* CsRbNiH4 (I-4m2, tetragonal): mTASK calculated band-gap energy 3.16 eV
* NbCuAl (Imma, orthorhombic): v2-sregTM calculated band-gap energy 0.00 eV